Calculated properties

I adsorbed on clean Cu(100), coverage 11.8 nm⁻², reaction 1/2 I2(g) → I(surface), 1.01 nm^2 surface supercell by RPBE//r²SCAN+rVV10 (remark: r2SCAN+rVV10 missed its lab check; a rebuilt layer, which a real surface needn't reach) → mean energy of reaction for building up this coverage from zero -0.55 eV, mean differential reaction energy over the coverage step from 7.9 per nm² to this coverage 0.04 eV
TS for inward diffusion of O at Pd(111), 1.7 O/nm², most stable subsurface site at depth ≤ 2.15 Å ↔ most stable site at depth 2.15–4.3 Å by rev-vdW-DF2 → largest atomic displacement in the host lattice 0.30 angstrom, host-lattice strain energy 1.27 eV
amorphous InGaZnO4 of low density (4.75 g/cm³), O atom (bonded to 1 In, 1 Ga and 1 Zn at 1.85 to 2.02 Å), defect-free, quenched sample 6 by r²SCAN with semicore states (remark: such values missed their lab check; a learned potential made the glass) → ¹⁷O quadrupole coupling constant (C_Q) 5.53 MHz
(Mg, Nb)-codoped w-GaN with Mg on 16.7% and Nb on 8.33% of cation sites, no applied stress, one quasirandom Ga₃₆Mg₈Nb₄N₄₈ supercell, single-domain homogeneous reversal by way of the h-BN-type structure by LDA (remark: the same calculation in r2SCAN+rVV10 missed its lab check; real films switch at far lower fields) → intrinsic coercive field for forward switching, from the steepest slope of the energy path 30.6 MV/cm, intrinsic E_c from the steepest slope of the path (backward) 28.9 MV/cm
antipolar Pbca phase of ZrO₂ with Er substituted on 6.25% of the cation sites and 1.56% of the O sites vacant for charge compensation, no applied stress, one SQS realization with cell contents Zr₃₀Er₂O₆₃ by r²SCAN+rVV10 → mean net Bader charge of Er 2.20 e, mean net Bader charge of Zr 2.69 e, mean net Bader charge of O -1.35 e
HfSiO4 (space group I41/amd), vacancy of O next to a vacancy of O, charge +1, spin 1/2, about C2v symmetry, nucleus: Si with 2 O at 1.66 Å, with the most spin by r²SCAN on HSE06 geometries (remark: the isotropic part lacks core polarization) → Si-29 contact hyperfine constant 18.6 MHz, ²⁹Si anisotropic hyperfine parameter b (with A∥ = a + 2b) -38.9 MHz
beta-Si₃N₄ (space group P6₃/m), migration of the Ar interstitial, path: the lowest for long-range travel along one line, charge 0 by r2SCAN (remark: not checked against measurements) → migration barrier 0.05 eV, volume of migration, defined as +∂E_m/∂p -0.1 Å^3, biaxial strain sensitivity of the activation energy for migration, (001) plane, tension positive -6 meV/%, slope of the hopping barrier versus tensile strain for uniaxial loading along [100] -2 meV/%
ferroelectric LiNbO₃ (space group R3c), Ti in an interstitial position, μ_i = μ_i(pure element) for every species by HSE06 (remark: a lower state may be missing; the guest may have taken a host atom's site; a hybrid suits this metal reservoir poorly; not checked against measurements) → defect formation energy at mid-gap -6.60 eV, most stable charge state with the Fermi level at midgap 4 e, defect formation energy of the +4 charge state for E_F at the valence band edge -17.06 eV, defect formation energy of the +3 charge state for E_F at the valence band edge -13.43 eV